Computed values

Within TM, cubic CaZrF6 [Fm-3m] is found to have a volume of 19.5 Å³ per atom.
Within PBEsol+SOC, AlMgPb2Y [P3m1, trigonal] is found to have a density of states within about 0.2 eV of the Fermi level of 0.230 states/eV per atom.
Bi2F8Mg [C2/m, monoclinic] was studied in PET-MAD-S 1.6+D3(BJ) (machine-learned potential), where its shear modulus (Hill average) equals 31.24 GPa, its Young's modulus (Hill average) equals 82.45 GPa, its highest zone-centre vibration of the computed cell equals 536.8 cm⁻¹ and its Poisson's ratio (Hill average) equals 0.319.
SnH4 [C2/c] (at 2 GPa) was studied in HSE06+D3, where its longest distance from H to its first shell of neighbours equals 1.702 Å and its change in volume equals -25.30 %.
Within DFT-r2SCAN, YZrNi4Al2 [P-6m2] is found to have a density of states within about 0.2 eV of the Fermi level of 0.694 states/eV per atom.
AuSb [P21/m, monoclinic] was studied in rev-vdW-DF2, where its computed band gap equals 0.00 eV.
C2Ge6PbSi7 [Imm2, orthorhombic] (+1.6% uniaxial strain along [001], other dimensions held) was studied in DFT-r2SCAN (remark: without LO-TO splitting), where its highest zone-center phonon frequency equals 622 cm⁻¹.
Within HSEsol, ordered MgSe0.5Te0.5 [P4/mmm, tetragonal] is found to have a computed smallest direct gap of 1.616 eV.
Within DFT-r2SCAN, MgO3Zn2 [I4/mmm, tetragonal] (+0.8% biaxial strain in the (001) plane) is found to have a strain normal to the (001) plane of -0.763 %.
Within DFT-PBEsol, MgGeN2 [R-3m] is found to have a lowest optical phonon at the zone centre (negative if imaginary) of 213.3 cm⁻¹, a mean electronic relative permittivity of 6.300, a mean lattice thermal conductivity at 300 K of 18.60 W/(m K), a lattice thermal conductivity across the c axis at 300 K of 20.69 W/(m K), a lattice thermal conductivity along the c axis at 300 K of 14.44 W/(m K) and a mean lattice thermal conductivity at 300 K with a single isotope of each element of 19.62 W/(m K).
Within r2SCAN+rVV10, NbS2Te2W [P-6m2, hexagonal] is found to have a density of states within about 0.2 eV of the Fermi level of 0.808 states/eV per atom.
zinc-blende AlP (+3% biaxial strain in the (111) plane) was studied in DFT-r2SCAN, where its volume equals 21.5 Å³ per atom.
Al9Ti2Y [P-3m1, trigonal] was studied in DFT-PBEsol, where its formation energy equals -0.38 eV per atom.
In3Al2N2Sb3 [R3m] was studied in DFT-PBEsol, where its formation energy equals 0.13 eV per atom.
Within DFT-r2SCAN, Mo2IrSi3 [P4/mmm] is found to have a volume of 13.5 Å³ per atom.
rhombohedral Bi2Te3 (+1.5% uniaxial strain along [11-20]) was studied in rVV10, where its lowest optical phonon at the zone centre (negative if imaginary) equals 37.81 cm⁻¹.
Within DD-r2SCANH, Li2Se4SnTh [P2/m, monoclinic] is found to have a computed smallest direct gap of 1.839 eV.
Within DFT (LDA), stannite-type Cu2HgSe4Sn (+1.5% uniaxial strain along [110]) is found to have a lowest optical phonon at the zone centre (negative if imaginary) of 37.92 cm⁻¹.
LiPRuZr [F-43m, cubic] was studied in DFT-PBEsol, where its formation energy equals -0.67 eV per atom.
Al3As2P [I-4m2, tetragonal] (+1.6% biaxial strain in the (110) plane) was studied in DFT-PBEsol, where its energy relative to the unstrained cell equals 3.784 meV/atom and its mean in-plane stress, positive in tension equals 1.718 GPa.
Ti2TaRh3 [P4/mmm] was studied in DFT-r2SCAN, where its formation energy equals -0.70 eV per atom.
Within DFT-r2SCAN, AuSi2SrZn [I-4m2, tetragonal] is found to have a density of states within about 0.2 eV of the Fermi level of 0.220 states/eV per atom, a Drude plasma energy (mean over directions) of 4.981 eV, a Drude plasma energy (in the basal plane) of 5.260 eV, a Drude plasma energy (along c) of 4.368 eV, a resistivity times mean free path, ρλ (mean over directions) of 18.42 10⁻¹⁶ Ω m² and a resistivity times mean free path, ρλ (in the basal plane) of 17.27 10⁻¹⁶ Ω m².
Within DFT-PBEsol, ordered K0.5Na0.5ZnAs [P-3m1, trigonal] is found to have a lowest optical phonon at the zone centre (negative if imaginary) of 50.10 cm⁻¹.
AgBaGa3 [I4mm, tetragonal] (+2.4% biaxial strain in the (001) plane) was studied in r2SCAN+D3(BJ), where its volume equals 23.1 Å³ per atom.
Within DFT-HSE06, AlFe2Mn4Pb [I4/mmm, tetragonal] is found to have a density of states within about 0.4 eV of the Fermi level of 0.310 states/eV per atom, a spin polarisation near the Fermi level of -15.97 % and a largest spin moment on one atom of 4.220 μB.
Within r2SCAN+D3(BJ), ordered TlGaS1.5Se0.5 [R3m, rhombohedral] is found to have a computed band gap of 0.42 eV.
LaPt2Si [R-3m, rhombohedral] was studied in DFT-r2SCAN, where its resistivity times mean free path, ρλ (in the basal plane) equals 10.55 10⁻¹⁶ Ω m² and its resistivity times mean free path, ρλ (along c) equals 30.21 10⁻¹⁶ Ω m².
Nb2Si6W [C222, orthorhombic] was studied in DFT-HSE06, where its computed band gap equals 0.00 eV.
Pt3Se10SnZr [P3m1, trigonal] was studied in optB88-vdW, where its formation energy equals -0.56 eV per atom.
WNi2Ag [P4/mmm] was studied in DFT-r2SCAN, where its formation energy equals 0.15 eV per atom.
Within r2SCAN+SOC, Bi2Ga7P3Sb2 [R3m, rhombohedral] (remark: doubtful: it includes the strain energy of another functional's geometry) is found to have a formation energy of -0.18 eV per atom.
Within DFT-r2SCAN, MgNOSc [P4/mmm, tetragonal] (at 3 GPa) is found to have a volume of 10.4 Å³ per atom.